Formula  Symmetry  System  Theory  Result
Sc2InGaO6  P-3m1  -  LDA  volume per atom 11.9 Å3/atom
Co3RuSi4  R3  ε = +1% along [1-100], all other strain components zero  PBEsol  density of states N(E) averaged over approximately E_F ± 0.2 eV 0.608 states/eV per atom; electron spin polarization in an energy window around E_F -38.56 %; largest on-site spin moment 0.253 μ_B; strain-induced change in total energy 1.238 meV per atom; uniaxial tensile stress (negative in compression) 3.633 GPa
Nb2BiK3O9  P4mm  +3.6% (001) biaxial strain  PET-OMAD-S (machine-learned potential)  strain-induced change in total energy 35.72 meV per atom; ⟨σ_∥⟩ (tension positive) 10.97 GPa
CdI2-type HfSe2  -  -3% (0001) biaxial strain  rev-vdW-DF2  volume per atom 24.1 Å3/atom